- CaY<sub>4</sub>AgAlBi (space group P4/mbm), neutral V<sub>Bi</sub>, Bi-rich growth conditions: DFT (r2SCAN) formation energy 3.9 eV
- NaCdZn2AlSe5 (space group P212121): DFT (r2SCAN) shear modulus 22 GPa, Young's modulus 56 GPa
- Rh<sub>3</sub>Te<sub>8</sub> (space group R-3): DFT (r2SCAN) formation energy -0.4 eV per atom
- Sc3HfHgB7 (space group P-31m), (0001) surface: DFT (r2SCAN) work function 4.3 eV
- Al<sub>3</sub>CrVSiO<sub>12</sub> (space group P-1): hybrid DFT (HSE06) theoretical band gap 2.6 eV
- ZrIrPt<sub>2</sub> (space group P4/mmm), (212) facet: DFT (PBEsol) work function 4.6 eV
- Ta<sub>15</sub>C<sub>13</sub> (space group Immm): DFT (r2SCAN) theoretical band gap 0.0 eV
- Ni<sub>3</sub>Ga<sub>2</sub>GeSi<sub>3</sub> (space group Cmce), (510) facet, spin polarization neglected: DFT (r2SCAN) (remark: perhaps lowered by a distortion) surface energy 1.2 J/m²
- YTi<sub>27</sub>V<sub>26</sub>C<sub>54</sub> (space group P-3m1): DFT (r2SCAN) formation energy -0.7 eV per atom
- Ti2AlC MAX phase (space group P63/mmc), (10-10) surface: DFT (r2SCAN) surface energy 2.1 J/m²
- Ba<sub>18</sub>NiHf<sub>8</sub>O<sub>36</sub> (space group I4/mmm): DFT (r2SCAN) shear modulus 61 GPa, Young's modulus 156 GPa
- TiSn<sub>4</sub>O<sub>6</sub> (space group P-42<sub>1</sub>c): DFT (r2SCAN) formation energy -1.9 eV per atom
- Hf<sub>9</sub>GaGe<sub>4</sub> (space group I4/mcm): DFT (r2SCAN) magnetic moment 0.0 μB per atom
- ThAu<sub>2</sub>Al<sub>2</sub> (space group P4/nmm): DFT (r2SCAN) density 11.22 g/cm³, energy above competing phases -75 meV/atom, cohesive energy 4.77 eV/atom, states at Fermi level 0.36 per eV per atom
- La<sub>16</sub>Ni<sub>7</sub>CoO<sub>32</sub> (space group P2/m): r2SCAN+U formation energy -3.0 eV per atom
- As<sub>2</sub>O<sub>5</sub> (space group P4<sub>1</sub>2<sub>1</sub>2): a fit to the RPA's screening (on r2SCAN's bands) inverse range of the screening 1.38 Å⁻¹
- Rb5AgP2 (space group Immm): hybrid DFT (HSE06) theoretical band gap 0.5 eV
- CsTa8Si2Te8 (space group P4/m): r2SCAN+rVV10 density 8.60 g/cm³, cohesive energy 5.78 eV/atom, states at Fermi level 0.131 per eV per atom
- InBr (space group Cmcm), (001) surface: r2SCAN+rVV10 surface energy 0.3 J/m²
- half-Heusler HfNiSn, neutral V<sub>Ni</sub>: DFT (r2SCAN) change of the net moment by a vacancy 0.00 μB
- Ni<sub>4</sub>IrPd<sub>3</sub> (space group P4/mmm): DFT (r2SCAN) largest atomic moment 0.98 μB, magnetisation 0.63 T, size of the spin polarisation at Fermi level 65 %, lead of parallel spins over the best other order 34 meV per magnetic atom
- Mg<sub>4</sub>TeSe<sub>3</sub> (space group I-42m), Zn<sub>Mg</sub>: r2SCAN+rVV10, against HSE06's band edges defect's donor level, below the conduction-band bottom 3.02 eV, defect's deepest level, from the nearer band edge 0.29 eV, peak of the defect's emission 2.50 eV, defect's classical barrier to capture 3.04 eV
- Na2ZnSe2 (space group Ibam), (101) surface: r2SCAN+rVV10 surface energy 0.5 J/m²
- Lu<sub>2</sub>Zr<sub>11</sub>C<sub>12</sub> (space group P-1): DFT (r2SCAN) magnetic moment 0.0 μB per atom